1. monoclinic HfO2 (No. 14), nearest-neighbor Si_{Hf}–Si_{Hf} pair, net magnetization 0 μB (q = 0), 1 μB (q = -1): DD-r²SCAN (remark: one charge is never the lowest (negative U)) acceptor ionization energy (0/-) 5.25 eV, (0/-) CTL below the CBM 1.33 eV
2. 4H-SiC, nearest-neighbor V_{C}–H_{i} pair, C(h) site, total magnetization 1 μ_B (q = +2) and 0 μ_B (q = +1), metastable structure at q = +1: r2SCAN meta-GGA (remark: one charge is never the lowest (negative U); this method missed its lab check) (2+/+) CTL above the VBM 0.49 eV, (2+/+) CTL below the CBM 2.11 eV
3. hexagonal La2O3, point defect Ni_{La}, net magnetization 5 μB (q = +2), 4 μB (q = +1): HISS (remark: the same atoms are lower as another defect; the spin is unsure; the host itself traps this carrier about as well; this method missed its lab check) (2+/+) CTL above the VBM 1.14 eV, (2+/+) CTL below the CBM 4.75 eV